Calculated properties

According to PET-OMat-S (machine-learned potential), rutile SnO2 in P4_2/mnm, no. 136 has a κl,avg (300 K) of 34.83 W/mK, a phonon thermal conductivity perpendicular to the c-axis at 300 K of 28.80 W/mK, a lattice thermal conductivity parallel to c (300 K) of 46.88 W/mK and an isotropic average of the lattice thermal conductivity tensor at 300 K in the absence of isotopic disorder of 36.66 W/mK. Experimentally, it has a thermal conductivity of 30.4 W/(m K) (328 K), a thermal conductivity of 55 W/(m K) (rutile, in the basal plane) and a thermal conductivity of 51.4 W/(m K) (tetragonal, single crystal, along c, 298 K, laser flash). According to PET-OMat-S (machine-learned potential), BAlN2 in Pmc2_1, no. 26 has a κl,avg (300 K) of 49.98 W/mK and an isotropic average of the lattice thermal conductivity tensor at 300 K in the absence of isotopic disorder of 50.73 W/mK. According to PET-OMat-S+D3(BJ) (machine-learned potential), CdCl2 in R-3m, no. 166 has a κl,avg (300 K) of 2.495 W/mK, a phonon thermal conductivity perpendicular to the c-axis at 300 K of 3.271 W/mK, a lattice thermal conductivity parallel to c (300 K) of 0.942 W/mK and an isotropic average of the lattice thermal conductivity tensor at 300 K in the absence of isotopic disorder of 2.513 W/mK. According to PET-OMat-S (machine-learned potential), cubic ZnS has a κl,avg (300 K) of 34.23 W/mK and an isotropic average of the lattice thermal conductivity tensor at 300 K in the absence of isotopic disorder of 37.79 W/mK. In the lab, ZnS (F-43m) shows a thermal conductivity of 26.6 W/(m K) (sphalerite).